Simulation summary

Within GGA-PBEsol, Co [P63/mmc] (in shear on (10-10) along [0001], other stresses relaxed) is found to have a shear modulus G at small strain of 113 GPa.